Computed values

Calculations on CsCl-type RuSi (Pm-3m) (-4.5% uniaxial strain along [001]) with PET-MAD-S 1.6 (machine-learned potential) yield a volume of 12 Å³ per atom.
With SevenNet-0 (machine-learned potential), we obtain for ordered W0.125Mo0.875N (Cm) a volume of 10 Å³ per atom.